First-principles data

With HSE06, we obtain for Ti2VC3 in P-3m1 a DOS near EF (about ±0.2 eV) of 0.251 states/eV per atom, a Voigt–Reuss–Hill shear modulus of 227.8 GPa, a modulus of elasticity (Hill average) of 545.3 GPa, an elastic tensor component C11 of 604.0 GPa, an elastic tensor component C12 of 143.8 GPa and an elastic tensor component C13 of 151.0 GPa.

Calculations on IrInO4 in I4_1md with SevenNet-l3i5 (machine-learned potential) yield a compression modulus of 190 GPa.

Calculations on Ca4PI5 in C2/m with LDA yield a harmonic mean of the directional hole effective masses of 0.687 mₑ.

With PBEsol+SOC, we obtain for Pd6FeCoAg4 in I4/mmm (remark: not the ground state) a DOS near EF (about ±0.4 eV) of 0.704 states/eV per atom, a maximum atom-resolved spin moment of 3.118 μ_B and a maximum on-site orbital magnetic moment (absolute value) of 0.129 μ_B.